{"formula": "PtSnTe", "sg": "Pbca", "xc": "BEEF-vdW", "magnetization M [Bohr magnetons per atom]": 0.00}
{"formula": "Lu4Bi2Mg5Ge5O24", "sg": "I-42d", "xc": "r²SCAN", "crystallographic density Dx [g cm⁻³]": 6.99, "cohesive energy per atom [eV/atom]": 5.56}
{"formula": "SrB7C2N4H3", "sg": "P1", "xc": "HSE", "calculated band gap [eV]": 3.42}
{"formula": "Mn2Ni3Sn2", "sg": "P-4m2", "xc": "r²SCAN", "atomic volume [Å3/atom]": 15.1}
{"formula": "Li4Cd2Sn2SeS7", "sg": "P1", "xc": "r2SCAN+rVV10", "calculated band gap [eV]": 2.19}
{"formula": "DyRuBeSi", "sg": "P2_1/m", "xc": "r²SCAN", "crystallographic density Dx [g cm⁻³]": 7.73, "N(EF) [per eV per atom]": 0.552}
{"formula": "(310) MgIr2Be2 surface", "sg": "P4/mbm", "xc": "r²SCAN", "γ_surf [J/m²]": 2.08}
{"formula": "NiV2O6 (nickel metavanadate)", "sg": "Pbcn", "xc": "HSEsol", "remark": "the magnetic order is undecided", "maximum on-site magnetic moment [μB]": 1.70, "μ_0M_s [T]": 0.21, "energy of the lowest non-ferromagnetic order relative to the ferromagnetic state [meV per magnetic atom]": 0.0}
{"formula": "Na8TiSb4", "sg": "Fd-3m", "case": "interstitial H", "xc": "r2SCAN, against HSE06's band edges", "position of the defect's donor level below E_CBM [eV]": 1.12, "acceptor level above the VBM [eV]": 0.53, "depth ΔE of the deepest defect level from the closer of Ec and Ev [eV]": 0.53, "formation energy of H_i⁺ at the VBM relative to H2 gas [eV]": 0.91}
{"formula": "CaMgTiO4", "sg": "Pnma", "xc": "r²SCAN", "crystallographic density Dx [g cm⁻³]": 3.20, "energy relative to competing phases [meV atom⁻¹]": 68, "cohesive energy per atom [eV/atom]": 6.08}
{"formula": "Ge4Re3Te3", "sg": "Im-3m", "xc": "r2SCAN+rVV10", "atomic volume [Å3/atom]": 19.0}
{"formula": "Pr8CoV3O16(AsO4)4", "sg": "I-42m", "xc": "r²SCAN", "remark": "4f moments left out", "maximum on-site magnetic moment [μB]": 2.38, "μ_0M_s [T]": 0.07}
{"formula": "Mg3BiN", "sg": "Pm-3m", "xc": "r²SCAN", "ΔHf [eV/atom]": -0.64}
{"formula": "Mg4InSbTe4", "sg": "Imm2", "xc": "HSE", "calculated direct gap Eg^dir [eV]": 2.17, "crystallographic density Dx [g cm⁻³]": 4.10, "energy relative to competing phases [meV atom⁻¹]": 48}
{"formula": "Na2ZnGeO4", "sg": "Pc", "xc": "r²SCAN", "crystallographic density Dx [g cm⁻³]": 3.89, "energy relative to competing phases [meV atom⁻¹]": -20, "cohesive energy per atom [eV/atom]": 4.23}
{"formula": "(201) Hf6AgHg surface", "sg": "Pm-3", "xc": "r2SCAN+rVV10", "WF [eV]": 3.98}